{"compound": "the gas-phase insertion WCl5 + SiHCl → W(SiHCl2)Cl4", "method": "ωB97X-D3(BJ)", "R_W–Cl (reacting bond in reactant 1) [Å]": 2.30, "first-reactant Mayer bond order for the W–Cl bond that undergoes reaction": 1.10, "net charge on the W atom in reactant 1 by Hirshfeld partitioning [e]": 0.51}
{"compound": "reactant complex (RC) of the protolysis WO(OH)2Cl2(g) + H2O(g) → WO(OH)3Cl(g) + HCl(g)", "system": "2S+1 = 1", "method": "ωB97X-D3(BJ)", "length of the W–Cl bond that is cleaved in the reaction [Å]": 2.34, "Mayer bond order of the W–Cl bond broken in the reaction": 1.01, "length of the H–O bond that is cleaved in the reaction [Å]": 0.97, "Mayer bond order of the H–O bond broken in the reaction": 0.95, "W–O separation for the bond created by the reaction [Å]": 2.45, "Mayer bond order for the tungsten–oxygen bond established in the course of the reaction": 0.26}